| Crystal | Symmetry | Theory | Result | expt. |
|---|---|---|---|---|
| cubic Cs3ScI6 | No. 225 | HSE06 | calculated minimum vertical band gap 3.691 eV | - |
| CdO | Fm-3m | PBE | ρ_calc 7.797 g/cc; mean nearest-neighbour (NN) spacing 2.391 Å; cell parameter a 4.783 Å; average nearest-neighbor distance at the 6-coordinate Cd site 2.391 Å | density = 8.15 g/cm³ (293 K, crystalline), a = 4.689 Å (cubic, 300 K) |
| tetragonal Mn6AgZnN2 | No. 123 | LDA | near-Fermi-level density of states (DOS, window half-width ≈ 0.2 eV) 1.010 states/eV per atom; spin polarization near EF -14.79 %; maximum site-projected spin moment 2.680 Bohr magnetons | - |
| Ga2MnGeTe5 | P3m1 | HSE03 | calculated energy band gap 0.00 eV | - |